Simulation summary

Heusler Cu2HfAl (Fm-3m, #225) / GGA-PBEsol (remark: not checked against measurements) / electron-phonon coupling parameter: 0.331 / transport EPC constant λtr: 0.380 / ω_log: 12.0 meV
B-doped wurtzite GaN with B on 4.17% of cation sites, (0001) film, +2% biaxial strain, Ga46B2N48 SQS cell, homogeneous polarization switching via the h-BN-like structure / r2SCAN meta-GGA (remark: not checked against measurements) / polarisation switching barrier: 452.8 meV per formula unit / energy difference between the reversed and initial states at fixed dopant positions: 0.0 meV per formula unit
amorphous 1:3:2 indium-gallium-zinc oxide, O atom (bonded to 2 Ga and 1 Zn; 3.80 Å from the defect) at an O vacancy (charge +2; the missing O was bonded to 1 Ga and 2 Zn; nearest metals Zn at 2.4 Å, Zn at 2.6 Å, Ga at 2.8 Å, Ga at 3.4 Å and Ga at 3.4 Å) / HSE06 on r2SCAN geometries (remark: such values missed their lab check; a learned potential made the glass) / oxygen-17 quadrupolar coupling C_Q: 4.04 MHz
wurtzite gallium mononitride (P63mc, #186), cobalt substitutional on gallium (Co_{Ga}), charge 0, spin 2, about Cs symmetry, nucleus: Ga with 4 N at 1.94 to 1.95 Å, 3.18 Å from the atom with the most spin, mean of 2 alike, the lower in isotropic coupling's size of 2 such / DD-PBE0 on HSE06 geometries / nuclear quadrupole coupling constant (NQCC) of gallium-69: 1.56 MHz / Voronoi atomic spin population ρ: 0.007 electrons
individual Zn adatom on the bare Ta-terminated (0001) face of θ-phase TaN / rev-vdW-DF2 / d(ad–Ta), shortest, most stable site: 2.70 Å / Δz from the clean surface's topmost atom, at the most stable binding site: 2.08 Å / Bader charge at the most stable site: -0.16 e / absolute value of the Hirshfeld-projected spin moment on the adatom, most stable site: 0.00 μB
the reaction RhCl3* → RhCl2* + Cl* on Rh(211) / optB88-vdW//rev-vdW-DF2 (remark: this method puts whole depositions too far uphill) / reaction energy E_rxn, non-interacting separate adsorbates: -0.44 eV
B-doped wurtzite AlN with B on 16.7% of cation sites, (0001) layer biaxially strained by -1%, one Al40B8N48 quasirandom cell, no configurational averaging / r2SCAN meta-GGA (remark: the same calculation in r2SCAN+rVV10 missed its lab check) / in-plane optical dielectric constant (perpendicular to c): 4.29 / optical dielectric constant along the c-axis: 4.52
antipolar orthorhombic Pbca Hf0.5Zr0.5O2 with cation fractions of 12.5% indium and 12.5% tantalum, fully relaxed, single Hf12Zr12In4Ta4O64 SQS / r2SCAN+rVV10 (remark: not checked against measurements) / min(apc, bpc, cpc): 5.001 Å / intermediate-length cell edge in the pseudocubic setting: 5.062 Å / longest cell edge in the pseudocubic setting: 5.226 Å
fragmentation of an isolated TaF2(NH2) molecule into TaF2⁻ and NH2 upon electron attachment / r2SCAN-D4//ωB97X-D3(BJ) (remark: not checked against measurements; a ground state's spin is unsure) / thermochemical threshold at 0 K: 3.21 eV
the reaction COH* → CO* + H* on Si-terminated TaSi2(10-12) / r2SCAN+rVV10//rev-vdW-DF2 (remark: not checked against measurements) / reaction energy E_rxn, non-interacting separate adsorbates: -0.86 eV
OH- and H-passivated Si(100)-2×1 (one of each per dimer, OH lining one side of the row and H the other), Hf atom (bonded to 4 O, and to O of the surface) of intact adsorbed Hf(OMe)4, adsorption density 0.85 nm⁻² / r2SCAN on r2SCAN+rVV10 geometries / Bader effective charge of hafnium in the ground state: 2.59 e / q_Bader(Hf) with the core hole (hole charge included): 2.73 e / core-hole-induced increase in the adsorbate's Bader electron count (overestimates CT): 0.15
gas-phase reaction TiCl3(OSiH3) → TiCl2(OSiH3) + Cl / r2SCAN-D4//PBE0-D3(BJ) / BDE at 298 K: 415.4 kJ mol⁻¹
O2 molecule at an interstitial site in amorphous InGaZnO with an In:Ga:Zn ratio of 1:2:1, n-type limit with EF at the CBM, vs. O2 gas / DD-PBE0 (remark: a learned potential made the glass; not checked against measurements, and a related check on crystals missed; without dispersion) / σ(E_f) across void-adjacent sites for q = 0: 0.36 eV / σ(E_f) across void-adjacent sites for q = -1: 0.38 eV / σ(E_f) across void-adjacent sites for q = -2: 0.42 eV
columbium (Nb) (Im-3m, #229), freestanding 1.16-nm-thick (100)-oriented thin film, 7 monolayers, 300 K, transport along [011] / PBEsol + non-self-consistent spin-orbit coupling on rescaled r2SCAN geometries (remark: not checked against measurements) / ballistic electrical conductance per unit transverse length: 16.6 G₀/nm / Sharvin conductance per unit area: 1.12 ×10¹⁵ S/m² / ballistic G/A as a fraction of the bulk value: 0.583 / conductivity ratio σ/σ_bulk assuming equal, constant relaxation times: 0.451
amorphous 3:1:1 indium-gallium-zinc oxide, In atom (bonded to 5 O; to 6 O without the defect; 3.54 Å from the defect) at an O vacancy (charge +2; the missing O was bonded to 2 In, 1 Ga and 1 Zn; nearest metals Zn at 2.1 Å, In at 2.5 Å, In at 2.5 Å, Ga at 2.7 Å and In at 3.5 Å) / r2SCAN meta-GGA (remark: not checked against measurements; a learned potential made the glass; includes a lasting rearrangement of the glass; without the cell's charged background, about 0.2 eV higher per unit of positive charge; with the core hole its sign may differ) / initial-state In 1s binding energy relative to the average for indium in the defect-free film: 0.40 eV / initial-state chemical shift of the In 1s XPS binding energy from the same atom's defect-free value: 0.33 eV
gas-phase dissociative electron attachment e⁻ + C6H5Br → Ph⁻ + Br, parent molecule: bromobenzene / ωB97M-V//ωB97X-D3(BJ) (remark: not checked against measurements) / thermochemical threshold at 0 K: 2.35 eV